DFT results

Calculations on 3R-tungsten disulfide (-1.5% equibiaxial strain in (0001)) with PBE+D3(BJ) yield a lowest optical phonon at the zone centre (negative if imaginary) of 298.8 cm⁻¹.
With PBEsol, we obtain for cubic strontium stannate a lowest optical phonon at the zone centre (negative if imaginary) of 55.48 cm⁻¹.
Calculations on Ge₃Si [P4̄m2, #115] with SevenNet-0 (machine-learned potential) yield a lowest optical phonon at the zone centre (negative if imaginary) of 55.64 cm⁻¹.
Calculations on HZO [P4̄m2, #115] with r2SCAN yield a lowest optical phonon at the zone centre (negative if imaginary) of 81.19 cm⁻¹.
Calculations on Sc3AlN4 [C2/m] (-1.6% biaxial strain in the (001) plane) with PET-OMat-S (machine-learned potential) yield a lowest optical phonon at the zone centre (negative if imaginary) of 155.4 cm⁻¹.
With rVV10, we obtain for α-beryllium chloride [Ibam, #72] (-1% equibiaxial strain in (100)) a lowest optical phonon at the zone centre (negative if imaginary) of 77.06 cm⁻¹.
Calculations on B3BiAsSb [P3m1] with PBEsol yield a lowest optical phonon at the zone centre (negative if imaginary) of 69.52 cm⁻¹.
With PBEsol, we obtain for BaCaTi₂O₆ [Amm2, #38] (with the lattice vectors of BaSrTi₂O₆) a lowest optical phonon at the zone centre (negative if imaginary) of 44.51 cm⁻¹, a mean electronic relative permittivity of 5.989 and a long-wavelength refractive index (mean over directions) of 2.447.
With GFN1-xTB (tight binding), we obtain for gallium phosphide [P6₃/mmc, #194] (remark: doubtful: it relaxed to a cell whose proportions differ from the given one's by over 8%) a lowest optical phonon at the zone centre (negative if imaginary) of -92.17 cm⁻¹.
Calculations on Cu2O [Pn-3m] (+2.4% biaxial strain in the (111) plane, other dimensions held) with PBEsol yield a lowest optical phonon at the zone centre (negative if imaginary) of 66.30 cm⁻¹.
With PET-OMat-S (machine-learned potential), we obtain for Cd₅Al₃ [F222, #22] a lowest optical phonon at the zone centre (negative if imaginary) of 40.88 cm⁻¹.
Calculations on wurtzite InN [P63mc] (-1.5% uniaxial strain along [0001], other dimensions held) with PET-MAD-S 1.6 (machine-learned potential) yield a lowest optical phonon at the zone centre (negative if imaginary) of 87.76 cm⁻¹.
Calculations on YAl₂Si₂ [P3̄m1, #164] with SevenNet-0 (machine-learned potential) yield a lowest optical phonon at the zone centre (negative if imaginary) of 110.9 cm⁻¹.
Calculations on LiRuIn₂ [Fm3̄m, #225] with PET-OMat-S (machine-learned potential) yield a lowest optical phonon at the zone centre (negative if imaginary) of 134.8 cm⁻¹.
With LDA, we obtain for Al4Se3S [P3m1] a lowest optical phonon at the zone centre (negative if imaginary) of 20.80 cm⁻¹.
Calculations on Pb₂SSe [R3̄m, #166] (+0.5% equibiaxial strain in (0001)) with PBEsol yield a lowest optical phonon at the zone centre (negative if imaginary) of 54.60 cm⁻¹.